diamond cubic silicon in Fd-3m, complex of a sulfur substitutional and a carbon substitutional (S(Si)–C(Si)), charge +1, spin 1/2, about C3v symmetry, nucleus: Si with 4 Si at 2.35 to 2.36 Å, 5.53 Å from the atom with the most spin, mean of 3 alike
functional: r2SCAN on HSE06 geometries
remark: sensitive to the k-mesh
integrated spin magnetization in the atom's Voronoi volume: 0.014 electrons